Simulation summary

reaction SiH$_{3}$CH$_{3}$* → CH$_{3}$* + SiH$_{3}$* on Si-terminated tetragonal WSi$_{2}$(112) precovered with 14.5 Si per nm², 1.24 nm² cell; harmonic transition-state theory on optB88-vdW//rev-vdW-DF2 (remark: the same calculation in rev-vdW-DF2 missed its lab check on clean surfaces' barriers; the surface itself rearranges; an adsorbed state may be short-lived; the layer rearranges into a lower form than its reference; the search may have missed a lower arrangement of the layer); log10 of the reverse rate constant in s⁻¹ at 300 °C, per site at unit coverages: -20.9
the reaction Si3H8* → SiH3SiHSiH3* + H* on Si-terminated PtSi(011) (axes b < a < c) precovered with 5.1 F per nm², 1.58 nm² cell; harmonic transition-state theory on RPBE//rev-vdW-DF2; log10 of the reverse rate constant in s⁻¹ at 300 °C, per site at unit coverages: 11.5
SiH$_{2}$I$_{2}$* → SiH$_{2}$I* + I* on CoSi$_{2}$(111), Si-terminated, 3.6 CO nm⁻² precoverage, 1.12 nm² cell; harmonic transition-state theory on RPBE//rev-vdW-DF2; log10 of the reverse rate constant in s⁻¹ at 300 °C, per site at unit coverages: 5.6
SiI$_{2}$N(CH$_{3}$)$_{2}$* dissociating to N(CH$_{3}$)$_{2}$* + SiI$_{2}$* on Si/Ti-terminated C54 TiSi$_{2}$(131) in the a < b < c axis convention; harmonic transition-state theory on RPBE//rev-vdW-DF2 (remark: further bonds break past the saddle); log10 of the reverse rate constant in s⁻¹ at 300 °C, per site at unit coverages: 6.6
the reaction CH3C(C)CH* → CH3CCH* + C* on Al/Co-terminated CoAl(110); harmonic transition-state theory on RPBE//rev-vdW-DF2; log10 of the reverse rate constant in s⁻¹ at 300 °C, per site at unit coverages: 1.5
the reaction Ni(tmeda)Cl* + AlH(CH3)2Cl* → NiH(tmeda)Cl* + Al(CH3)2Cl* on Al-terminated NiAl(100), tmeda: tetramethylethylenediamine; harmonic transition-state theory on optB88-vdW//rev-vdW-DF2 (remark: the same calculation in rev-vdW-DF2 missed its lab check on barriers; the barrier may be far too high, as the path may not begin at the reactant's lowest pose; no saddle, as the path falls straight to the products); log10 of the reverse rate constant in s⁻¹ at 300 °C, per site at unit coverages: 5.9
reaction MeCpH* → (MeCp)* + H* on Si-terminated HfSi(210) (axes b < c < a), MeCpH: 1-methylcyclopentadiene; harmonic transition-state theory on RPBE//rev-vdW-DF2 (remark: the saddle is mainly another motion than the bond's breaking); log10 of the reverse rate constant in s⁻¹ at 300 °C, per site at unit coverages: 2.8; log10 of the reaction probability per incident gas molecule at 300 °C: -9.9
surface reaction SiH$_{2}$Cl$_{2}$* → SiH$_{2}$Cl* + Cl* over Si-terminated Mo$_{3}$Si(110) with a preadsorbed Cl density of 8.9 per nm², 1.35 nm² cell; harmonic transition-state theory on optB88-vdW//rev-vdW-DF2 (remark: the same calculation in rev-vdW-DF2 missed its lab check on clean surfaces' barriers; the layer rearranges into a higher form than its reference, and a lower one may exist; DFT didn't follow the whole path); log10 of the reverse rate constant in s⁻¹ at 300 °C, per site at unit coverages: 4.4; common logarithm of the reaction probability per surface collision from the gas phase at 300 °C, layer blocking not included: -29.2
the reaction CuI* + Zn* → ZnI* + Cu* on Cu(111); harmonic transition-state theory on RPBE//rev-vdW-DF2 (remark: an adsorbate has partly split; no saddle, and the path may rise further); log10 of the reverse rate constant in s⁻¹ at 300 °C, per site at unit coverages: 11.6
the reaction NH3* → NH2* + H* on Ir(111) precovered with 1.9 hfac per nm², 1.61 nm² cell, hfac: hexafluoroacetylacetonate; harmonic transition-state theory on optB88-vdW//rev-vdW-DF2 (remark: the same calculation in rev-vdW-DF2 missed its lab check on clean surfaces' barriers; the layer rearranges into a higher form than its reference, and a lower one may exist); log10 of the reverse rate constant in s⁻¹ at 300 °C, per site at unit coverages: 4.9
SiH$_{3}$Cl* → SiH$_{3}$* + Cl* on NbSi$_{2}$(10-12), Si-terminated, 3.9 N(CH$_{3}$)$_{2}$ nm⁻² precoverage, 1.53 nm² cell; harmonic transition-state theory on r2SCAN+rVV10//rev-vdW-DF2 (remark: the same calculation in rev-vdW-DF2 missed its lab check on clean surfaces' barriers; the surface itself rearranges; the layer rearranges into a higher form than its reference, and a lower one may exist; only an estimate, as no saddle converged); log10 of the reverse rate constant in s⁻¹ at 300 °C, per site at unit coverages: 4.9
the reaction SiH2(CH3)2* → SiH(CH3)2* + H* on Ni(111); harmonic transition-state theory on RPBE//rev-vdW-DF2 (remark: it probably has a faster way to split; no saddle was found on the path); log10 of the reverse rate constant in s⁻¹ at 300 °C, per site at unit coverages: 3.2; log10 of the reaction probability per incident gas molecule at 300 °C: -4.1